DFT results

MACE-MPA-0 (machine-learned potential) run on AlIn2N2Sb in Cm (remark: doubtful: it relaxed to a cell whose proportions differ from the given one's by over 8%) finished: G_VRH = 25.86 GPa, Hill Young's modulus EH = 70.41 GPa, VRH Poisson's ratio = 0.361, longitudinal sound speed in the polycrystalline material = 4.474 km/s, transverse sound velocity vt of the polycrystalline aggregate = 2.086 km/s, Debye characteristic temperature from elastic data = 262.4 K
PET-OMAD-S (machine-learned potential) run on Pt5PdGe2Si in Amm2 finished: G_VRH = 43.98 GPa, Hill Young's modulus EH = 123.2 GPa, VRH Poisson's ratio = 0.400, longitudinal sound speed in the polycrystalline material = 4.106 km/s, transverse sound velocity vt of the polycrystalline aggregate = 1.676 km/s, Debye characteristic temperature from elastic data = 230.1 K
PET-OMat-S (machine-learned potential) run on V3WIr4 in Imm2 finished: G_VRH = 103.1 GPa, Hill Young's modulus EH = 275.1 GPa, maximum zone-centre vibrational frequency of the computational cell = 301.9 cm-1, formation energy referenced to the Cmmm phases of VIr and WIr = 10.22 meV atom⁻¹, VRH Poisson's ratio = 0.334, longitudinal sound speed in the polycrystalline material = 5.068 km/s
MACE-MPA-0 (machine-learned potential) run on Cr5Ge3C in P6_3/mcm finished: G_VRH = 85.43 GPa, Hill Young's modulus EH = 215.3 GPa, elastic constant C11 = 262.2 GPa, elastic constant C12 = 111.8 GPa, elastic constant C13 = 87.92 GPa, elastic constant C33 = 250.4 GPa
r2SCAN run on Mn3Co2Te6 in R-3 (remark: doubtful) finished: G_VRH = 25.83 GPa, Hill Young's modulus EH = 67.67 GPa, elastic constant C11 = 100.4 GPa, elastic constant C12 = 41.41 GPa, elastic constant C13 = 45.74 GPa, elastic constant C33 = 72.22 GPa
PET-OMat-S (machine-learned potential) run on SrAu2SiTe3Se in P1 finished: G_VRH = 7.33 GPa, Hill Young's modulus EH = 19.37 GPa, maximum zone-centre vibrational frequency of the computational cell = 372.8 cm-1, VRH Poisson's ratio = 0.321, longitudinal sound speed in the polycrystalline material = 2.106 km/s, transverse sound velocity vt of the polycrystalline aggregate = 1.080 km/s
HSE06 run on Ag3LaGa2O6 in C2/m finished: G_VRH = 39.23 GPa, Hill Young's modulus EH = 106.4 GPa, VRH Poisson's ratio = 0.356, longitudinal sound speed in the polycrystalline material = 5.055 km/s, transverse sound velocity vt of the polycrystalline aggregate = 2.388 km/s, Debye characteristic temperature from elastic data = 331.6 K
PET-OMat-S+D3(BJ) (machine-learned potential) run on CsNaPtAs2 in Cmcm (remark: doubtful: it relaxed to a cell whose proportions differ from the given one's by over 8%) finished: G_VRH = 17.09 GPa, Hill Young's modulus EH = 42.25 GPa, VRH Poisson's ratio = 0.236, longitudinal sound speed in the polycrystalline material = 2.764 km/s, transverse sound velocity vt of the polycrystalline aggregate = 1.625 km/s, Debye characteristic temperature from elastic data = 181.7 K
PET-OMat-S (machine-learned potential) run on HfTi6Sn4 in R-3m finished: G_VRH = 43.57 GPa, Hill Young's modulus EH = 115.2 GPa, elastic constant C11 = 170.5 GPa, elastic constant C12 = 86.58 GPa, elastic constant C13 = 55.34 GPa, elastic constant C33 = 239.6 GPa
PET-OMat-S (machine-learned potential) run on Cr3Co5 in Cmmm finished: G_VRH = 130.2 GPa, Hill Young's modulus EH = 325.1 GPa, VRH Poisson's ratio = 0.249, longitudinal sound speed in the polycrystalline material = 6.666 km/s, transverse sound velocity vt of the polycrystalline aggregate = 3.854 km/s, Debye characteristic temperature from elastic data = 578.5 K
MACE-MPA-0 (machine-learned potential) run on CaLa5Au6 in Immm finished: G_VRH = 18.78 GPa, Hill Young's modulus EH = 50.92 GPa, VRH Poisson's ratio = 0.355, longitudinal sound speed in the polycrystalline material = 2.901 km/s, transverse sound velocity vt of the polycrystalline aggregate = 1.374 km/s, Debye characteristic temperature from elastic data = 154.1 K
PBEsol run on MgAl2GeO6 in C2/c finished: G_VRH = 58.66 GPa, Hill Young's modulus EH = 147.3 GPa, VRH Poisson's ratio = 0.256, longitudinal sound speed in the polycrystalline material = 6.997 km/s, transverse sound velocity vt of the polycrystalline aggregate = 4.008 km/s
SevenNet-l3i5 (machine-learned potential) run on ZrPtPd4 in F-43m finished: G_VRH = 54.09 GPa, Hill Young's modulus EH = 147.7 GPa, elastic constant C11 = 244.9 GPa, elastic constant C12 = 152.3 GPa, elastic constant C44 = 60.02 GPa, maximum zone-centre vibrational frequency of the computational cell = 320.5 cm-1
SevenNet-l3i5+D3(BJ) (machine-learned potential) run on AlMg2SbO6 in R3 finished: G_VRH = 104.5 GPa, Hill Young's modulus EH = 263.3 GPa, elastic constant C11 = 334.8 GPa, elastic constant C12 = 123.7 GPa, elastic constant C13 = 106.4 GPa, elastic constant C33 = 302.1 GPa
MACE-MPA-0 (machine-learned potential) run on Sr2NbO4 in I4/mmm finished: G_VRH = 50.96 GPa, Hill Young's modulus EH = 133.6 GPa, elastic constant C11 = 226.6 GPa, elastic constant C12 = 45.34 GPa, elastic constant C13 = 78.88 GPa, elastic constant C33 = 201.0 GPa
SevenNet-l3i5 (machine-learned potential) run on SnNi2S3 in P-3m1 finished: G_VRH = 15.05 GPa, Hill Young's modulus EH = 41.46 GPa, elastic constant C11 = 85.33 GPa, elastic constant C12 = 62.35 GPa, elastic constant C13 = 41.99 GPa, elastic constant C33 = 63.29 GPa
PBEsol run on PdPt3Te3Se5 in R3 (remark: doubtful: differences from other cells or methods may come from unequal k-meshes, smearings or other settings) finished: G_VRH = 32.16 GPa, Hill Young's modulus EH = 88.09 GPa
PET-OMat-S (machine-learned potential) run on Mg2Pd10AlGa3 in Amm2 finished: G_VRH = 47.15 GPa, Hill Young's modulus EH = 126.1 GPa, maximum zone-centre vibrational frequency of the computational cell = 297.2 cm-1, formation energy referenced to the I4/mmm phases of MgPd5Al2 and MgPd5Ga2 = -0.097 meV atom⁻¹, VRH Poisson's ratio = 0.337, longitudinal sound speed in the polycrystalline material = 4.571 km/s
SevenNet-0 (machine-learned potential) run on RhPtNiAl3 in P4mm finished: G_VRH = 25.62 GPa, Hill Young's modulus EH = 73.21 GPa, elastic constant C11 = 191.2 GPa, elastic constant C12 = 172.5 GPa, elastic constant C13 = 161.6 GPa, elastic constant C33 = 175.5 GPa
PET-OMat-S (machine-learned potential) run on copper molybdate (CuMoO4) in Cmcm finished: G_VRH = 26.59 GPa, Hill Young's modulus EH = 68.39 GPa, VRH Poisson's ratio = 0.286, longitudinal sound speed in the polycrystalline material = 4.406 km/s, transverse sound velocity vt of the polycrystalline aggregate = 2.411 km/s, Debye characteristic temperature from elastic data = 335.9 K
PBEsol run on ordered Ga0.25Al0.75As0.5Sb0.5 in P3m1 finished: G_VRH = 31.05 GPa, Hill Young's modulus EH = 79.33 GPa, elastic constant C11 = 102.5 GPa, elastic constant C12 = 41.82 GPa, elastic constant C13 = 29.77 GPa, elastic constant C33 = 127.3 GPa
MACE-MPA-0 (machine-learned potential) run on Mg2Sc2Pd5Pt7 in I-42m finished: G_VRH = 61.92 GPa, Hill Young's modulus EH = 163.5 GPa, maximum zone-centre vibrational frequency of the computational cell = 248.2 cm-1, formation energy referenced to the P4/mmm phases of MgScPd6 and MgScPt6 = -12.57 meV atom⁻¹, VRH Poisson's ratio = 0.320, longitudinal sound speed in the polycrystalline material = 4.209 km/s
MACE-MPA-0 (machine-learned potential) run on ordered Hf0.5Ti0.5Ni in P2_1/m finished: G_VRH = 34.70 GPa, Hill Young's modulus EH = 95.21 GPa, VRH Poisson's ratio = 0.372, longitudinal sound speed in the polycrystalline material = 4.235 km/s, transverse sound velocity vt of the polycrystalline aggregate = 1.914 km/s, Debye characteristic temperature from elastic data = 260.2 K
MACE-MPA-0 (machine-learned potential) run on Hf2ZrFe6Al3 in Immm finished: G_VRH = 92.51 GPa, Hill Young's modulus EH = 230.7 GPa, maximum zone-centre vibrational frequency of the computational cell = 284.3 cm-1, formation energy referenced to the Fm-3m phases of HfFe2Al and ZrFe2Al = 0.554 meV atom⁻¹, VRH Poisson's ratio = 0.247, longitudinal sound speed in the polycrystalline material = 5.639 km/s